DFT results

DFT-r2SCAN predicts that Zr₄AgZn (P4/mmm, No. 123) has an electrons per atom (filled shells, Zr 4d) of 3.2, a band centre from the Fermi level (filled shells, Zr 4d) of -1.58 eV, an electrons per atom (filled shells, Ag 4d) of 9.7, a band centre from the Fermi level (filled shells, Ag 4d) of -5.44 eV, an electrons per atom (filled shells, Zn 3d) of 9.9 and a band centre from the Fermi level (filled shells, Zn 3d) of -7.38 eV.
r²SCAN+U+rVV10 gives CrXeF₆ (P2₁/c, No. 14) a computed band gap of 1.58 eV.
DFT-r2SCAN gives FeCoP4 (P2/m) a states at the Fermi level of 0.13 per eV per atom.
DFT-r2SCAN gives Pd₅ZnSb (P4/mmm, No. 123) a colour CIELAB (L*) of 84, a colour CIELAB (a*) of -1, a colour CIELAB (b*) of 3 and a colour CIELAB (C*) of 4.
r²SCAN+rVV10 gives NaGeCl₃ (P2₁/c, No. 14) a nearest neighbours (Ge–Cl) of 2.35 Å and a nearest neighbours (Na–Cl) of 2.74 Å.
DFT-r2SCAN gives Y2MgCu4Ga3 (P-4m2) an interband ε2 (3 eV) of 9.2 and an interband ε2 (5 eV) of 7.2.
r²SCAN+U+rVV10 shifted to the HSE06 gap gives WSCl₄ (P1̄, No. 2) a refractive index at 589 nm (at 32° from c) of 2.36, a refractive index at 589 nm (at 56° from a) of 2.46 and a refractive index at 589 nm (at 25° from b) of 2.64.
DFT-r2SCAN predicts that Hf₄Co₃Cu (Pmm2, No. 25) has an electrons per atom (filled shells, Hf 5d) of 3.1, a band centre from the Fermi level (filled shells, Hf 5d) of -2.30 eV, an electrons per atom (filled shells, Co 3d) of 7.9, a band centre from the Fermi level (filled shells, Co 3d) of -1.93 eV, an electrons per atom (filled shells, Cu 3d) of 9.6 and a band centre from the Fermi level (filled shells, Cu 3d) of -3.89 eV.
r²SCAN+U predicts that Ba2V5O9 (P4/mmm) has a bulk modulus of 164 GPa.
DFT-r2SCAN gives Sr₃Rh₂Au₂Ge₄ (Immm, No. 71) a reflectance (450 nm) of 43 %, a reflectance (550 nm) of 49 %, a reflectance (633 nm) of 52 % and a reflectance (650 nm) of 53 %.
r²SCAN+rVV10 gives Cs₂TiI₄Cl₂ (C2/m, No. 12) a hole mass (along b) of 0.57 m_e, a hole mass (at 8° from a) of 7.5 m_e and a hole mass (at 8° from the normal to the ab plane) of 16 m_e.
DFT-r2SCAN gives Co₄B₃ (Pnma, No. 62) a magnetisation of 0.65 T and a spin polarisation at Fermi level of -69 %.
r²SCAN+rVV10 gives ordered Hg₀.₅Cd₀.₅S (Pmn2₁, No. 31) a mean Bader basin volume (Hg) of 25.1 Å³, a mean Bader basin volume (Cd) of 20.5 Å³ and a mean Bader basin volume (S) of 27.8 Å³.
r²SCAN+U predicts that Co4InO8 (C2/m) has a mean electron effective mass of 8.20 electron masses.
DFT-r2SCAN predicts that ScAu₂Si (Cmcm, No. 63) has a computed band gap with spin-orbit coupling of 0.00 eV.
DFT-r2SCAN gives the 119Sn Mössbauer spectrum of CaRu2Sn2B (P4/mmm) an isomer shift against CaSnO3 or SnO2 (Sn) of 1.69 mm/s, a quadrupole splitting (Sn) of -0.25 mm/s, a field gradient Vzz (Sn) of 3.03 ×10²¹ V/m² and a field gradient's asymmetry (Sn) of 0.00.
r²SCAN+rVV10 gives MnTl₂SnPo₄ (I4̄2m, No. 121) a volume of 33.8 Å³ per atom.
DFT-r2SCAN gives Sc3Pd2Al (P4/mmm) an elastic constant (C11) of 144 GPa, an elastic constant (C12) of 78.7 GPa, an elastic constant (C13) of 95.1 GPa, an elastic constant (C33) of 88.5 GPa, an elastic constant (C44) of 55.1 GPa and an elastic constant (C66) of 57.5 GPa.
DFT-r2SCAN predicts that Hf3As (C2/c) has an interband ε2 (0.5 eV) of 65, an interband ε2 (0.75 eV) of 42, an interband ε2 (1 eV) of 36, an interband ε2 (1.25 eV) of 32, an interband ε2 (1.5 eV) of 26 and an interband ε2 (2 eV) of 20.
r²SCAN+U gives Sr₃NiInO₆ (C2/c, No. 15) a quadrupole coupling size (In) of 222 MHz and a highest NQR line (In) of 36.9 MHz.
r²SCAN+rVV10 gives Ti₂VTe₆ (C2/m, No. 12) a states at the Fermi level of 0.30 per eV per atom.
DFT-HSE06 gives Mg4Ta3NbN8 (R-3m) a computed band gap of 0.00 eV.
DFT-r2SCAN gives Co3Ni (Pmmn) an elastic constant (C11) of 440 GPa, an elastic constant (C12) of 121 GPa, an elastic constant (C13) of 127 GPa, an elastic constant (C22) of 392 GPa, an elastic constant (C23) of 168 GPa and an elastic constant (C33) of 398 GPa.
r²SCAN + spin-orbit coupling predicts that C₁₃H₁₂Br₂N₂OZn (P1̄, No. 2) has a valence spin splitting of 0.00 meV, a valence spin splitting coefficient α of 0.00 eV Å, a conduction spin splitting of 0.00 meV and a conduction spin splitting coefficient α of 0.00 eV Å.